According to r2SCAN+rVV10 with independent particles and r2SCAN+rVV10's gap, tetragonal In2MgTe4 in I-4 has an IPA optical dielectric constant of 8.16 and a polarization-dependent absorption edge shift of 0.05 eV.

According to r2SCAN+rVV10 with independent particles and HSE06's gap, tetragonal CdCuAsSe4 in I-4 has an IPA optical dielectric constant of 10.41, a polarization-dependent absorption edge shift of 0.02 eV and a linear absorption coefficient at a wavelength of 589 nm of 37.04 per μm.

According to r2SCAN+rVV10 with independent particles and HSE06's gap, Sr2PbO4-type SnCd2O4 has an IPA optical dielectric constant of 4.29, a polarization-dependent absorption edge shift of 0.41 eV, a theoretical maximum solar cell efficiency for a film 500 nm thick of 5.6 % and a linear absorption coefficient at a wavelength of 589 nm of 0.00 per μm.

At the r2SCAN+rVV10 with independent particles and r2SCAN+rVV10's gap level, InGaS2 in P21/m shows an IPA optical dielectric constant of 6.87 and a polarization-dependent absorption edge shift of 1.32 eV.

At the an independent-particle absorption spectrum (r2SCAN+D4, shifted to HSE06's gap) level, orthorhombic GaTeCl in Pnnm shows an IPA optical dielectric constant of 5.77, a polarization-dependent absorption edge shift of 0.21 eV and a calculated absorption onset offset E_onset − Eg of 0.13 eV.

At the r2SCAN+rVV10 with independent particles and HSE06's gap level, tetragonal PdCs2I4 in P4/mmm shows an IPA optical dielectric constant of 3.67, a polarization-dependent absorption edge shift of 2.45 eV, a theoretical maximum solar cell efficiency for a film 500 nm thick of 5.6 % and a linear absorption coefficient at a wavelength of 589 nm of 0.00 per μm.

At the r2SCAN+rVV10 with independent particles and HSE06's gap level, hexagonal LaTeF in P6_3/mmc shows an IPA optical dielectric constant of 6.94, a polarization-dependent absorption edge shift of 0.48 eV, a theoretical maximum solar cell efficiency for a film 500 nm thick of 25.8 % and a linear absorption coefficient at a wavelength of 589 nm of 2.18 per μm.

According to r2SCAN with independent particles and r2SCAN's gap, chalcopyrite ZnSnAs2 in I-42d has an IPA optical dielectric constant of 14.34 and a polarization-dependent absorption edge shift of 0.01 eV. Experiment gives ZnSnAs2 (I-42d) an electronic permittivity of 13 (in the basal plane).

At the r2SCAN with independent particles and r2SCAN's gap level, LiAsSe2 in Cc (gap: own, wavelength: 2000, thickness: 500) shows an IPA optical dielectric constant of 10.61.

At the an independent-particle absorption spectrum (r2SCAN, shifted to HSE06's gap) level, tetragonal CuKH3 in I4/mmm shows an IPA optical dielectric constant of 9.85, a static birefringence Δn (IPA) of 1.531, a zero-frequency IPA refractive index n(0) of 3.14, a polarization-dependent absorption edge shift of 0.61 eV and a calculated absorption onset offset E_onset − Eg of 0.09 eV.

At the r2SCAN+rVV10 with independent particles and HSE06's gap level, rhombohedral AlZnSbS in R3m shows an IPA optical dielectric constant of 7.53, a polarization-dependent absorption edge shift of 0.94 eV, a theoretical maximum solar cell efficiency for a film 500 nm thick of 8.3 % and a linear absorption coefficient at a wavelength of 589 nm of 1.44 per μm.

According to r2SCAN+rVV10 with independent particles and HSE06's gap, tetragonal PtRb2Cl4F2 in I4/mmm has an IPA optical dielectric constant of 3.26, an Abbe number Vd of 22.2, a polarization-dependent absorption edge shift of 0.47 eV and a linear absorption coefficient at a wavelength of 589 nm of 0.00 per μm.

According to r2SCAN with independent particles and r2SCAN's gap, orthorhombic GeSbAs in Pnma (gap: own, wavelength: 589, thickness: 500) has an IPA optical dielectric constant of 19.57.

According to an independent-particle absorption spectrum (r2SCAN+D4, shifted to HSE06's gap), paraelectric SbSI in Pnma has an IPA optical dielectric constant of 9.18, a static birefringence Δn (IPA) of 0.638, a zero-frequency IPA refractive index n(0) of 3.03 and a calculated absorption onset offset E_onset − Eg of 0.16 eV. Experiment gives SbSI (phase not stated) an electronic permittivity of 10 (along c, 295 K) and a refractive index of 3.2 (single crystal, middle principal value, typical value).

At the r2SCAN+rVV10 with independent particles and r2SCAN+rVV10's gap level, trigonal SbSeBr in P3m1 shows an IPA optical dielectric constant of 10.86 and a polarization-dependent absorption edge shift of 0.12 eV.

At the r2SCAN+rVV10 with independent particles and HSE06's gap level, rhombohedral CaLi2TeI2 in R3m shows an IPA optical dielectric constant of 4.08, an Abbe number Vd of 16.9, a polarization-dependent absorption edge shift of 0.00 eV and a linear absorption coefficient at a wavelength of 589 nm of 0.00 per μm.

According to r2SCAN with independent particles and HSE06's gap, cubic NbNa3S4 in I-43m has an IPA optical dielectric constant of 5.26, a polarization-dependent absorption edge shift of 0.00 eV, a theoretical maximum solar cell efficiency for a film 500 nm thick of 8.6 % and a linear absorption coefficient at a wavelength of 589 nm of 0.00 per μm.

According to r2SCAN+rVV10 with independent particles and r2SCAN+rVV10's gap, orthorhombic AgRb2P in Cmcm has an IPA optical dielectric constant of 6.70 and a polarization-dependent absorption edge shift of 0.41 eV.

According to r2SCAN with independent particles and HSE06's gap, monoclinic Hg2Ge2O5 in C2 has an IPA optical dielectric constant of 3.83, an Abbe number Vd of 17.8, a polarization-dependent absorption edge shift of 0.28 eV and a linear absorption coefficient at a wavelength of 589 nm of 0.00 per μm.

According to r2SCAN+rVV10 with independent particles and HSE06's gap, monoclinic ScYCl3 in C2/m (gap: HSE06, wavelength: 1550, thickness: 500) has an IPA optical dielectric constant of 7.55.

At the r2SCAN+rVV10 with independent particles and HSE06's gap level, KNaLuF5 in C2221 (gap: HSE06, wavelength: 589, thickness: 500) shows an IPA optical dielectric constant of 2.05.

According to r2SCAN+rVV10 with independent particles and HSE06's gap, KSn2I5 in I4/mcm has an IPA optical dielectric constant of 6.34, a polarization-dependent absorption edge shift of 0.40 eV, a theoretical maximum solar cell efficiency for a film 500 nm thick of 11.9 % and a linear absorption coefficient at a wavelength of 589 nm of 0.01 per μm.

At the r2SCAN+rVV10 with independent particles and HSE06's gap level, rhombohedral CsBr2Cl in R3m shows an IPA optical dielectric constant of 3.97, a polarization-dependent absorption edge shift of 0.00 eV and a linear absorption coefficient at a wavelength of 589 nm of 0.00 per μm.

At the r2SCAN with independent particles and HSE06's gap level, trigonal GeBrCl4 in P-3 (gap: HSE06, wavelength: 589, thickness: 500) shows an IPA optical dielectric constant of 2.63.

According to r2SCAN with independent particles and HSE06's gap, Ba8Ti3SiS16 in Pm has an IPA optical dielectric constant of 4.91, an Abbe number Vd of 13.7, a polarization-dependent absorption edge shift of 0.30 eV and a linear absorption coefficient at a wavelength of 589 nm of 0.00 per μm.

According to r2SCAN+rVV10 with independent particles and HSE06's gap, Ca4YO4N in I4/mmm has an IPA optical dielectric constant of 4.24, a polarization-dependent absorption edge shift of 1.15 eV, a theoretical maximum solar cell efficiency for a film 500 nm thick of 22.1 % and a linear absorption coefficient at a wavelength of 589 nm of 4.85 per μm.

At the r2SCAN with independent particles and G0W0's gap level, cubic TiSr2GeO6 in Fm-3m shows an IPA optical dielectric constant of 4.16, an Abbe number Vd of 32.8, a polarization-dependent absorption edge shift of 0.00 eV and a linear absorption coefficient at a wavelength of 230 nm of 9.39 per μm.

At the r2SCAN+rVV10 with independent particles and HSE06's gap level, KNaTe3 in Pmmn shows an IPA optical dielectric constant of 12.41, a polarization-dependent absorption edge shift of 1.06 eV, a theoretical maximum solar cell efficiency for a film 500 nm thick of 13.3 % and a linear absorption coefficient at a wavelength of 589 nm of 69.78 per μm.

According to r2SCAN+rVV10 with independent particles and HSE06's gap, monoclinic TiThCl8 in C2 has an IPA optical dielectric constant of 3.64, an Abbe number Vd of 17.0, a polarization-dependent absorption edge shift of 0.09 eV, a theoretical maximum solar cell efficiency for a film 500 nm thick of 0.8 % and a linear absorption coefficient at a wavelength of 589 nm of 0.00 per μm.

According to r2SCAN with independent particles and r2SCAN's gap, trigonal CsGeSiH in P3m1 has an IPA optical dielectric constant of 8.73 and a polarization-dependent absorption edge shift of 0.32 eV.

At the r2SCAN with independent particles and HSE06's gap level, orthorhombic CuCs2As in Cmcm (gap: HSE06, wavelength: 589, thickness: 500) shows an IPA optical dielectric constant of 6.39.

At the r2SCAN with independent particles and HSE06's gap level, Ba3SnO3Te in P63mc shows an IPA optical dielectric constant of 4.76, a polarization-dependent absorption edge shift of 0.03 eV, a theoretical maximum solar cell efficiency for a film 500 nm thick of 6.1 % and a linear absorption coefficient at a wavelength of 589 nm of 0.00 per μm.